Relaxed structures from a DFT study of interstitial C near the interface of nitrided SiO2 on the polar faces of 4H-SiC

They can include metastable forms and reference structures, such as a clean host or a free molecule. Learned potentials proposed many of the starting structures, and made any amorphous part.

A periodic cell (C84H3N13O62Si122, charge -1, net moment 1 μB), relaxed in r2SCAN:
284
Lattice="11.0972 0 0 -0.4268 11.089 0 -0.4669 -0.38 26.8402" pbc="T T T"
C 7.988 0.718 0.554
C 2.03 2.075 0.722
C 6.338 6.528 0.745
C 3.286 7.295 0.678
C 0.206 7.958 0.671
C 10.133 2.954 0.807
N 5.008 1.395 0.932
C 1.218 5.071 0.871
N 8.374 8.801 0.889
N 5.407 9.582 0.87
N 2.452 10.267 0.946
N 10.546 10.986 0.905
N 7.097 3.623 0.979
N 4.196 4.299 0.978
N 9.25 5.836 1.007
Si 9.731 1.151 1.319
Si 5.026 7.866 1.276
Si 1.995 8.563 1.32
Si 10.047 9.302 1.296
Si 7.105 10.024 1.262
Si 1.579 0.341 1.369
Si 6.683 1.919 1.362
Si 3.759 2.604 1.372
Si 0.767 3.347 1.436
Si 8.779 4.15 1.44
Si 5.844 4.792 1.441
Si 2.946 5.529 1.432
Si 8.048 7.088 1.401
Si 4.141 10.775 1.369
Si -0.158 6.263 1.464
C 9.686 1.151 3.223
C 4.995 7.788 3.196
C 1.994 8.512 3.224
C 10.128 9.255 3.212
C 7.132 10.047 3.19
C 1.58 0.396 3.257
C 6.713 1.875 3.252
C 3.715 2.609 3.267
C 0.748 3.35 3.302
C 8.834 4.104 3.307
C 5.858 4.845 3.308
C 2.885 5.58 3.299
C -0.118 6.304 3.317
C 7.981 7.072 3.278
C 4.144 10.752 3.255
Si 6.279 0.158 3.887
Si 3.289 0.887 3.902
Si 0.302 1.623 3.898
Si 8.41 2.37 3.903
Si 5.427 3.107 3.911
Si 2.455 3.846 3.925
Si 10.55 4.579 3.933
Si 7.56 5.345 3.931
Si 4.585 6.08 3.912
Si 1.593 6.804 3.912
Si 9.693 7.554 3.91
Si 6.702 8.314 3.862
Si 3.712 9.023 3.865
Si 0.725 9.756 3.878
Si 8.841 10.506 3.855
C 6.279 0.159 5.787
C 3.292 0.893 5.795
C 0.302 1.628 5.789
C 8.415 2.371 5.796
C 5.432 3.112 5.8
C 2.448 3.853 5.808
C 10.553 4.588 5.812
C 7.563 5.342 5.811
C 4.582 6.082 5.799
C 1.591 6.811 5.801
C 9.694 7.556 5.797
C 6.7 8.303 5.769
C 3.715 9.025 5.771
C 0.731 9.76 5.776
C 8.84 10.504 5.762
Si 1.584 0.395 6.416
Si 9.694 1.134 6.416
Si 6.709 1.881 6.431
Si 3.725 2.618 6.429
Si 0.738 3.354 6.429
Si 8.84 4.101 6.426
Si 5.856 4.843 6.431
Si 2.876 5.582 6.428
Si -0.122 6.323 6.425
Si 7.984 7.07 6.425
Si 4.999 7.806 6.419
Si 2.012 8.536 6.423
Si 10.121 9.281 6.417
Si 7.132 10.02 6.413
Si 4.145 10.751 6.42
C 1.586 0.397 8.298
C 9.695 1.136 8.299
C 6.709 1.888 8.319
C 3.727 2.623 8.307
C 0.738 3.357 8.309
C 8.839 4.107 8.3
C 5.856 4.842 8.315
C 2.876 5.583 8.306
C -0.124 6.328 8.302
C 7.986 7.069 8.313
C 4.999 7.804 8.304
C 2.011 8.541 8.313
C 10.123 9.287 8.306
C 7.132 10.02 8.305
C 4.145 10.755 8.315
Si 2.027 2.112 8.937
Si 10.11 2.867 8.921
Si 1.163 5.101 8.927
Si 9.271 5.828 8.947
Si 6.276 6.571 8.948
Si 8.418 8.797 8.948
Si -0.113 -0.081 8.956
Si 7.99 0.655 8.951
Si 4.998 1.395 8.96
Si 7.142 3.618 8.957
Si 4.15 4.346 8.955
Si 3.293 7.309 8.95
Si 0.298 8.051 8.951
Si 5.424 9.522 8.953
Si 2.434 10.266 8.961
C 7.99 0.661 10.841
C 2.033 2.104 10.813
C 10.108 2.868 10.786
C 4.156 4.349 10.847
C 1.163 5.106 10.796
C 9.274 5.83 10.84
C 6.277 6.571 10.837
C 3.287 7.307 10.839
C 0.288 8.055 10.843
C 8.419 8.806 10.837
C 5.418 9.515 10.849
C -0.108 -0.073 10.857
C 4.993 1.403 10.855
C 7.155 3.627 10.852
C 2.43 10.267 10.861
Si 0.737 3.352 11.33
Si 7.991 7.074 11.445
Si 1.588 0.409 11.543
Si 9.708 1.161 11.474
Si 6.707 1.903 11.465
Si 3.702 2.64 11.508
Si 8.88 4.104 11.494
Si 5.866 4.846 11.484
Si 2.865 5.575 11.466
Si -0.117 6.321 11.482
Si 4.989 7.78 11.495
Si 1.995 8.533 11.474
Si 10.124 9.303 11.496
Si 7.124 10.026 11.468
Si 4.142 10.759 11.476
C 0.74 3.332 13.098
C 6.7 1.918 13.329
C 2.864 5.571 13.34
C 7.993 7.083 13.3
C 1.986 8.528 13.336
C 7.111 10.032 13.35
C 9.712 1.174 13.358
C 3.682 2.665 13.423
C 8.921 4.109 13.435
C 5.893 4.853 13.383
C -0.114 6.338 13.382
C 4.977 7.756 13.41
C 10.112 9.329 13.404
C 4.137 10.753 13.36
C 1.585 0.408 13.522
Si 7.624 5.368 13.942
Si 3.686 9.014 13.933
Si 6.259 0.187 13.952
Si 3.318 0.923 14.03
Si 0.323 1.776 14.019
Si 8.426 2.393 13.97
Si 5.428 3.152 14.008
Si 2.257 3.91 13.997
Si -0.337 4.55 13.986
Si 4.552 5.997 14.044
Si 1.608 6.779 14.012
Si 9.673 7.6 13.965
Si 6.7 8.291 13.977
Si 8.803 10.561 13.973
Si 0.728 9.726 14.106
H 6.704 8.292 15.456
O 3.486 8.936 15.544
O 8.373 2.195 15.606
C 0.93 4.119 15.554
O 7.742 5.537 15.56
O 8.554 10.739 15.61
N 6.298 0.41 15.695
O 3.633 0.975 15.651
C 0.469 2.694 15.678
O 4.528 5.66 15.678
N 1.714 6.735 15.733
N 9.473 7.733 15.669
N 5.385 3.103 15.768
N 0.758 9.332 15.833
Si 7.917 0.748 16.21
Si 5.058 1.463 16.298
Si 2.155 8.313 16.279
Si 8.863 6.319 16.451
H 0.197 2.308 16.654
Si 4.965 4.483 16.736
O 10.094 5.309 16.697
Si -0.509 8.528 16.728
Si 0.667 5.694 16.867
O 0.16 7.311 17.546
O 8.085 6.855 17.745
O 7.899 0.826 17.793
O 3.861 3.881 17.816
O 6.039 5.158 17.754
O 2.699 8.306 17.786
O 4.9 1.492 17.913
O 9.944 9.412 17.927
O 1.115 5.344 18.5
Si 6.786 6.35 18.542
Si 3.926 2.53 18.721
O 5.816 7.63 18.756
O 0.148 0.572 18.893
O 2.455 1.877 18.885
O 1.925 10.297 19.245
Si 7.586 0.262 19.262
Si 2.404 8.746 19.288
O 5.91 10.31 19.306
Si 9.986 10.298 19.255
Si 1.652 0.643 19.511
O 8.478 10.556 19.701
Si 0.638 6.214 19.815
Si 5.416 8.821 19.773
O 7.383 5.785 19.931
O 1.353 7.7 19.939
O 10.092 6.104 19.998
O 3.83 8.773 20.06
O 7.445 1.588 20.173
O 4.524 2.717 20.21
Si 8.776 5.453 20.686
O -0.424 9.737 20.653
O 8.877 3.821 20.805
O 1.458 0.777 21.134
O 6.147 8.479 21.168
Si 7.89 2.644 21.32
O 1.129 5.609 21.293
Si 5.081 2.546 21.71
O 6.501 3.321 21.833
Si 0.207 10.65 21.85
O 5.408 1.013 22.156
O 8.583 6.052 22.178
O 7.633 10.402 22.174
O 8.615 1.834 22.531
Si 6.62 9.196 22.513
O 10.543 0.102 22.788
O 3.973 3.063 22.75
O 1.245 9.892 22.84
Si 1.27 5.762 22.887
Si 8.977 0.331 23.018
O 5.373 9.804 23.34
Si 7.746 6.554 23.444
O 2.326 6.895 23.39
O 7.371 8.112 23.398
O 1.829 4.362 23.467
Si 5.287 0.222 23.563
O 6.401 5.671 23.65
O -0.092 6.109 23.695
O 3.731 0.181 23.922
Si 3.164 3.655 24.002
Si 2.03 10.332 24.189
O 8.62 0.016 24.587
O 4.568 7.293 24.639
O 4.188 4.667 24.745
Si 2.966 7.479 24.748
O 6.139 0.904 24.787
Si 5.289 5.847 24.8
O 8.644 6.491 24.771
O 2.539 9.009 24.943
O 2.62 2.547 25.053
Si 10.145 6.045 25.061
O 1.514 0.121 25.158
O -0.064 2.137 25.217
O 8.272 2.383 25.359
Si 7.6 0.882 25.519
O 10.016 4.468 25.465
Si 1.42 1.652 25.685
Si 9.74 2.916 25.827
O 2.537 6.664 26.103
O -0.294 7.151 26.097
O 6.107 5.869 26.192
H 0.798 4.694 26.622

A periodic cell (C84H3N13O62Si122, charge -2), relaxed in r2SCAN:
284
Lattice="11.0972 0 0 -0.4268 11.089 0 -0.4669 -0.38 26.8402" pbc="T T T"
C 7.999 0.716 0.55
C 2.037 2.069 0.718
C 6.346 6.519 0.75
C 3.292 7.292 0.688
C 0.212 7.953 0.676
C 10.142 2.949 0.804
N 5.015 1.385 0.928
C 1.226 5.064 0.866
N 8.384 8.792 0.884
N 5.416 9.573 0.865
N 2.459 10.257 0.941
N 10.553 10.977 0.899
N 7.105 3.614 0.976
N 4.204 4.291 0.973
N 9.258 5.827 1.003
Si 9.741 1.144 1.317
Si 5.035 7.857 1.278
Si 2.002 8.556 1.33
Si 10.055 9.294 1.301
Si 7.115 10.015 1.258
Si 1.587 0.332 1.366
Si 6.691 1.91 1.361
Si 3.768 2.596 1.37
Si 0.775 3.34 1.436
Si 8.787 4.141 1.441
Si 5.852 4.783 1.443
Si 2.954 5.52 1.432
Si 8.057 7.08 1.403
Si 4.149 10.764 1.367
Si -0.15 6.254 1.464
C 1.589 0.385 3.25
C 9.696 1.14 3.216
C 6.721 1.863 3.246
C 5.004 7.775 3.192
C 2.001 8.5 3.224
C 10.137 9.243 3.21
C 7.142 10.034 3.182
C 4.153 10.738 3.248
C 3.723 2.597 3.261
C 0.757 3.339 3.298
C 8.843 4.093 3.303
C 5.867 4.832 3.305
C 2.893 5.567 3.296
C -0.109 6.291 3.313
C 7.991 7.059 3.275
Si 6.289 0.145 3.882
Si 3.298 0.874 3.899
Si 0.312 1.611 3.897
Si 8.42 2.358 3.9
Si 5.435 3.094 3.909
Si 2.464 3.833 3.926
Si 10.559 4.566 3.934
Si 7.569 5.331 3.932
Si 4.593 6.065 3.913
Si 1.601 6.789 3.913
Si 9.703 7.54 3.912
Si 6.711 8.3 3.86
Si 3.721 9.009 3.864
Si 0.734 9.745 3.879
Si 8.85 10.494 3.853
C 6.291 0.141 5.773
C 3.302 0.876 5.785
C 0.314 1.613 5.783
C 8.426 2.355 5.786
C 5.439 3.095 5.791
C 2.457 3.835 5.803
C 10.563 4.57 5.809
C 7.574 5.323 5.807
C 4.59 6.062 5.795
C 1.6 6.791 5.796
C 9.705 7.536 5.793
C 6.71 8.282 5.76
C 3.726 9.005 5.762
C 0.742 9.744 5.77
C 8.852 10.487 5.754
Si 1.596 0.379 6.416
Si 9.706 1.119 6.415
Si 6.719 1.864 6.421
Si 3.733 2.6 6.43
Si 0.747 3.337 6.434
Si 8.852 4.082 6.43
Si 5.866 4.824 6.431
Si 2.882 5.562 6.434
Si -0.11 6.302 6.432
Si 7.995 7.05 6.425
Si 5.009 7.785 6.417
Si 2.022 8.516 6.42
Si 10.132 9.262 6.415
Si 7.143 9.999 6.404
Si 4.157 10.731 6.41
C 1.6 0.379 8.289
C 9.707 1.118 8.289
C 6.72 1.869 8.295
C 3.735 2.601 8.303
C 0.748 3.337 8.307
C 8.853 4.084 8.299
C 5.867 4.82 8.308
C 2.882 5.557 8.307
C -0.111 6.301 8.304
C 7.998 7.045 8.306
C 5.009 7.777 8.294
C 2.022 8.514 8.299
C 10.135 9.263 8.293
C 7.143 9.993 8.283
C 4.159 10.729 8.289
Si -0.101 -0.105 8.947
Si 7.995 0.63 8.93
Si 5.013 1.367 8.938
Si 2.029 2.096 8.948
Si 10.129 2.847 8.935
Si 6.288 6.548 8.947
Si 8.43 8.775 8.939
Si 5.436 9.495 8.939
Si 2.45 10.237 8.947
Si 7.154 3.594 8.952
Si 4.162 4.326 8.956
Si 1.172 5.071 8.954
Si 9.284 5.805 8.953
Si 3.302 7.282 8.952
Si 0.311 8.026 8.951
C -0.094 -0.1 10.828
C 7.99 0.63 10.796
C 5.014 1.364 10.815
C 2.037 2.09 10.821
C 10.126 2.846 10.798
C 7.167 3.6 10.84
C 4.171 4.325 10.841
C 1.171 5.07 10.826
C 9.288 5.806 10.84
C 6.293 6.545 10.832
C 3.298 7.273 10.835
C 0.302 8.028 10.835
C 8.432 8.782 10.82
C 5.431 9.48 10.825
C 2.45 10.23 10.823
Si 6.722 1.869 11.441
Si 0.739 3.314 11.434
Si 8.008 7.054 11.442
Si 7.133 10.002 11.444
Si 4.154 10.723 11.447
Si 1.606 0.381 11.527
Si 9.712 1.126 11.453
Si 3.733 2.596 11.466
Si 8.892 4.078 11.499
Si 5.883 4.82 11.482
Si 2.875 5.547 11.489
Si -0.102 6.299 11.501
Si 4.999 7.752 11.488
Si 2.009 8.507 11.471
Si 10.139 9.286 11.48
C 0.739 3.291 13.229
C 9.677 1.121 13.278
C 6.717 1.887 13.303
C 3.753 2.594 13.342
C 8.012 7.069 13.295
C 2.001 8.487 13.33
C 7.112 9.999 13.318
C 4.161 10.712 13.324
C 1.635 0.355 13.414
C 8.921 4.086 13.432
C 5.917 4.832 13.382
C 2.882 5.518 13.367
C -0.109 6.32 13.393
C 4.986 7.726 13.402
C 10.127 9.318 13.379
Si 6.269 0.158 13.923
Si 8.451 2.347 13.933
Si 2.377 3.755 13.93
Si 7.649 5.356 13.948
Si 3.696 8.989 13.918
Si 8.802 10.546 13.933
Si 3.331 0.87 13.967
Si 5.459 3.118 13.979
Si -0.363 4.535 14.043
Si 4.568 5.969 14.039
Si 9.696 7.598 13.959
Si 6.707 8.272 13.954
Si 1.613 6.752 14.066
Si 0.754 9.738 14.058
Si 0.29 1.603 14.191
H 6.707 8.289 15.431
O 3.504 8.977 15.535
O 3.634 0.964 15.594
O 8.376 2.174 15.572
O 7.788 5.574 15.562
O 8.519 10.699 15.571
N 6.293 0.395 15.669
C 1.8 3.967 15.676
O 4.574 5.663 15.684
N 9.503 7.793 15.668
N 5.385 3.091 15.753
C 0.588 4.558 15.759
N 1.663 6.859 15.791
N 0.77 9.451 15.803
Si 7.919 0.73 16.174
Si 5.045 1.441 16.263
Si 2.15 8.42 16.284
H 2.444 4.067 16.536
Si 8.734 6.502 16.52
Si 5.032 4.486 16.728
Si -0.525 8.713 16.689
Si 0.44 5.958 17.04
O 9.851 5.604 17.213
O 7.768 7.222 17.597
O 0.151 7.577 17.619
O 6.096 5.192 17.742
O 7.884 0.82 17.762
O 2.697 8.444 17.804
O 4.864 1.459 17.884
O 3.983 3.907 17.882
O 9.897 9.63 17.855
Si 6.689 6.476 18.517
O 1.083 5.537 18.57
Si 3.959 2.526 18.725
O 0.086 0.739 18.95
O 2.444 1.986 18.898
O 5.588 7.61 18.869
Si 7.563 0.302 19.24
O 1.84 10.417 19.2
Si 9.959 10.431 19.234
Si 2.359 8.884 19.295
O 5.903 10.332 19.307
Si 1.608 0.771 19.513
O 8.456 10.631 19.732
O 7.446 5.944 19.842
Si 5.329 8.89 19.819
Si 0.647 6.351 19.91
O 1.357 7.831 20.015
O 7.411 1.649 20.129
O 10.112 6.254 20.113
O 3.752 8.974 20.125
O 4.552 2.656 20.223
O -0.436 9.827 20.616
O 8.847 3.897 20.735
Si 8.773 5.537 20.66
O 1.458 0.856 21.15
O 6.072 8.538 21.209
Si 7.888 2.703 21.265
O 1.173 5.677 21.33
Si 5.101 2.557 21.724
O 6.504 3.365 21.823
Si 0.201 10.711 21.829
O 5.452 1.04 22.202
O 8.529 6.051 22.177
O 7.61 10.442 22.171
O 8.628 1.883 22.468
Si 6.607 9.237 22.537
O 10.533 0.138 22.781
O 3.985 3.087 22.754
O 1.236 9.935 22.816
Si 1.283 5.791 22.922
Si 8.966 0.383 22.986
Si 7.727 6.579 23.444
O 2.343 6.914 23.421
O 7.381 8.143 23.392
O 5.391 9.836 23.416
O 1.827 4.379 23.484
Si 5.291 0.253 23.604
O 6.374 5.709 23.652
O -0.094 6.134 23.704
O 3.725 0.212 23.915
Si 3.167 3.67 24.006
Si 2.023 10.359 24.168
O 8.606 0.068 24.558
O 4.573 7.324 24.693
O 6.121 0.949 24.834
O 4.177 4.692 24.755
Si 5.282 5.867 24.818
O 8.633 6.5 24.767
Si 2.971 7.512 24.774
O 2.536 9.042 24.93
O 1.506 0.137 25.145
O 2.627 2.557 25.053
Si 10.134 6.059 25.065
O -0.057 2.16 25.213
O 8.273 2.411 25.361
Si 7.601 0.91 25.525
O 10.017 4.482 25.463
Si 1.423 1.663 25.684
Si 9.746 2.93 25.829
O 2.519 6.692 26.113
O -0.302 7.161 26.1
O 6.118 5.857 26.197
H 0.805 4.689 26.617

A periodic cell (C84H3N13O62Si122, charge -1, net moment 1 μB), relaxed in r2SCAN:
284
Lattice="11.0972 0 0 -0.4268 11.089 0 -0.4669 -0.38 26.8402" pbc="T T T"
C 8 0.717 0.55
C 2.037 2.071 0.718
C 6.347 6.522 0.748
C 3.292 7.293 0.686
C 0.212 7.955 0.675
C 10.142 2.951 0.803
N 5.016 1.387 0.928
C 1.227 5.066 0.867
N 8.385 8.794 0.885
N 5.416 9.576 0.865
N 2.46 10.259 0.942
N 10.554 10.98 0.9
N 7.106 3.617 0.977
N 4.205 4.293 0.974
N 9.258 5.83 1.004
Si 9.741 1.146 1.313
Si 5.035 7.86 1.273
Si 2.002 8.558 1.325
Si 10.056 9.297 1.297
Si 7.115 10.018 1.254
Si 1.587 0.334 1.363
Si 6.692 1.912 1.358
Si 3.768 2.598 1.367
Si 0.775 3.342 1.433
Si 8.788 4.144 1.437
Si 5.853 4.785 1.439
Si 2.955 5.522 1.429
Si 8.058 7.082 1.4
Si 4.15 10.767 1.363
Si -0.149 6.257 1.462
C 9.697 1.143 3.216
C 6.722 1.865 3.247
C 5.004 7.778 3.191
C 2.002 8.503 3.224
C 10.137 9.246 3.21
C 7.142 10.037 3.183
C 4.154 10.741 3.248
C 1.589 0.387 3.251
C 3.723 2.599 3.261
C 0.758 3.342 3.298
C 8.844 4.095 3.302
C 5.868 4.835 3.305
C 2.894 5.569 3.296
C -0.108 6.294 3.314
C 7.992 7.062 3.275
Si 8.851 10.496 3.849
Si 6.289 0.147 3.878
Si 3.298 0.877 3.894
Si 0.312 1.613 3.893
Si 8.42 2.361 3.896
Si 5.436 3.096 3.905
Si 2.464 3.835 3.921
Si 10.56 4.568 3.929
Si 7.57 5.334 3.927
Si 4.593 6.068 3.908
Si 1.602 6.792 3.909
Si 9.703 7.543 3.907
Si 6.711 8.303 3.856
Si 3.722 9.012 3.859
Si 0.734 9.747 3.874
C 6.291 0.144 5.774
C 3.303 0.879 5.786
C 0.314 1.615 5.783
C 8.427 2.358 5.787
C 5.44 3.098 5.792
C 2.458 3.838 5.803
C 10.564 4.573 5.808
C 7.574 5.326 5.806
C 4.59 6.065 5.795
C 1.6 6.795 5.797
C 9.706 7.54 5.793
C 6.71 8.286 5.761
C 3.726 9.008 5.762
C 0.742 9.747 5.771
C 8.852 10.49 5.754
Si 1.596 0.382 6.408
Si 9.705 1.122 6.407
Si 6.72 1.867 6.416
Si 3.734 2.603 6.423
Si 0.748 3.34 6.426
Si 8.852 4.086 6.422
Si 5.867 4.827 6.425
Si 2.883 5.566 6.427
Si -0.11 6.305 6.424
Si 7.995 7.054 6.418
Si 5.009 7.788 6.411
Si 2.023 8.519 6.415
Si 10.133 9.265 6.408
Si 7.143 10.003 6.4
Si 4.157 10.734 6.405
C 1.601 0.382 8.29
C 9.708 1.121 8.29
C 6.721 1.871 8.299
C 3.736 2.604 8.303
C 0.749 3.341 8.306
C 8.853 4.088 8.297
C 5.867 4.824 8.307
C 2.883 5.561 8.306
C -0.11 6.305 8.303
C 7.998 7.049 8.305
C 5.009 7.781 8.295
C 2.023 8.518 8.302
C 10.135 9.266 8.293
C 7.144 9.998 8.287
C 4.159 10.732 8.293
Si -0.101 -0.102 8.937
Si 7.997 0.633 8.926
Si 5.014 1.369 8.933
Si 2.032 2.1 8.936
Si 10.127 2.852 8.922
Si 7.154 3.598 8.945
Si 4.163 4.33 8.949
Si 1.173 5.076 8.941
Si 9.283 5.81 8.944
Si 6.288 6.551 8.941
Si 3.304 7.285 8.946
Si 0.311 8.03 8.943
Si 8.43 8.777 8.933
Si 5.436 9.498 8.935
Si 2.45 10.242 8.941
C -0.094 -0.096 10.829
C 7.994 0.634 10.806
C 5.016 1.367 10.818
C 2.038 2.094 10.819
C 10.125 2.85 10.795
C 7.167 3.604 10.839
C 4.171 4.329 10.839
C 1.172 5.076 10.823
C 9.287 5.811 10.837
C 6.291 6.549 10.83
C 3.298 7.277 10.836
C 0.302 8.032 10.833
C 8.432 8.785 10.82
C 5.431 9.484 10.828
C 2.451 10.234 10.831
Si 9.708 1.13 11.429
Si 6.722 1.877 11.44
Si 0.74 3.331 11.396
Si 8.005 7.057 11.437
Si 7.133 10.001 11.443
Si 4.16 10.727 11.448
Si 1.613 0.379 11.497
Si 3.74 2.601 11.459
Si 8.887 4.087 11.49
Si 5.882 4.826 11.477
Si 2.878 5.551 11.482
Si -0.107 6.305 11.491
Si 4.999 7.754 11.487
Si 2.008 8.505 11.467
Si 10.137 9.283 11.473
C 0.738 3.307 13.21
C 9.69 1.128 13.29
C 6.722 1.89 13.306
C 3.757 2.597 13.34
C 8.008 7.073 13.291
C 2 8.49 13.328
C 7.115 10.005 13.321
C 4.16 10.713 13.33
C 1.632 0.361 13.434
C 8.921 4.093 13.43
C 5.914 4.835 13.379
C 2.878 5.516 13.366
C -0.11 6.324 13.387
C 4.984 7.728 13.403
C 10.126 9.316 13.376
Si 6.273 0.162 13.93
Si 0.307 1.626 13.928
Si 8.44 2.366 13.94
Si 2.392 3.759 13.931
Si 7.64 5.364 13.946
Si 3.695 8.987 13.925
Si 8.8 10.529 13.939
Si 3.353 0.88 13.977
Si 5.464 3.126 13.985
Si -0.376 4.558 14.037
Si 4.567 5.971 14.043
Si 9.687 7.597 13.961
Si 6.704 8.272 13.959
Si 1.61 6.752 14.062
Si 0.748 9.713 14.065
H 6.708 8.294 15.435
O 3.491 8.963 15.538
O 3.642 0.969 15.601
O 8.41 2.172 15.575
O 7.773 5.575 15.558
O 8.547 10.717 15.572
N 6.306 0.404 15.672
C 1.781 3.892 15.672
O 4.56 5.657 15.682
N 9.489 7.793 15.665
N 5.392 3.095 15.754
C 0.583 4.521 15.753
N 1.651 6.835 15.784
N 0.762 9.438 15.804
Si 7.928 0.734 16.186
Si 5.057 1.449 16.275
Si 2.142 8.395 16.293
H 2.413 3.95 16.547
Si 8.723 6.498 16.519
Si 5.027 4.489 16.737
Si -0.536 8.699 16.696
Si 0.433 5.935 17.046
O 9.848 5.583 17.179
O 7.772 7.214 17.604
O 0.145 7.557 17.608
O 6.09 5.197 17.743
O 7.893 0.822 17.768
O 2.692 8.415 17.806
O 4.877 1.465 17.89
O 3.972 3.901 17.874
O 9.896 9.619 17.856
Si 6.687 6.476 18.529
O 1.071 5.518 18.567
Si 3.959 2.525 18.734
O 0.092 0.726 18.935
O 2.448 1.968 18.883
O 5.589 7.614 18.865
O 1.837 10.4 19.182
Si 9.961 10.422 19.24
Si 7.563 0.3 19.25
Si 2.358 8.868 19.298
O 5.901 10.333 19.301
Si 1.612 0.755 19.51
O 8.457 10.623 19.729
O 7.443 5.939 19.847
Si 5.33 8.891 19.822
Si 0.643 6.333 19.917
O 1.352 7.814 20.008
O 7.413 1.648 20.131
O 10.107 6.243 20.102
O 3.751 8.968 20.122
O 4.547 2.663 20.226
O -0.431 9.82 20.616
O 8.846 3.893 20.735
Si 8.77 5.532 20.668
O 1.464 0.844 21.142
O 6.076 8.54 21.207
Si 7.886 2.701 21.272
O 1.17 5.664 21.333
Si 5.099 2.559 21.731
O 6.502 3.366 21.823
Si 0.203 10.706 21.832
O 5.449 1.04 22.201
O 8.533 6.051 22.18
O 7.61 10.444 22.169
O 8.627 1.883 22.472
Si 6.609 9.238 22.539
O 10.533 0.139 22.775
O 3.981 3.089 22.756
O 1.238 9.931 22.818
Si 1.283 5.788 22.928
Si 8.966 0.381 22.988
Si 7.728 6.58 23.448
O 2.345 6.912 23.419
O 7.383 8.143 23.391
O 5.39 9.836 23.414
O 1.825 4.376 23.492
Si 5.29 0.252 23.604
O 6.376 5.709 23.652
O -0.095 6.136 23.703
O 3.724 0.21 23.914
Si 3.167 3.67 24.012
Si 2.023 10.356 24.172
O 8.607 0.066 24.558
O 4.574 7.323 24.694
O 6.121 0.948 24.832
O 4.179 4.691 24.759
Si 5.283 5.866 24.818
O 8.633 6.503 24.77
Si 2.972 7.51 24.773
O 2.537 9.04 24.932
O 1.504 0.135 25.147
O 2.63 2.554 25.058
Si 10.135 6.061 25.065
O -0.056 2.16 25.212
O 8.274 2.411 25.36
Si 7.602 0.91 25.523
O 10.018 4.483 25.465
Si 1.423 1.662 25.683
Si 9.747 2.932 25.826
O 2.519 6.69 26.113
O -0.3 7.162 26.1
O 6.12 5.858 26.197
H 0.806 4.691 26.617
